With r²SCAN+rVV10, we obtain for a free-standing (101) film of 8 cation layers cut from polar orthorhombic (Pca21) ZrO2 (polar axis c, 1×2 cell, with 1 × (O²⁻ added on the positive face and O²⁻ taken off on the negative face) per 74 Å² cell) (remark: not checked against measurements) an avg. cation Bader charge, cation layer no. 7 from positive polar face of 2.67 e and an avg. cation Bader charge, cation layer no. 8 from positive polar face of 2.60 e.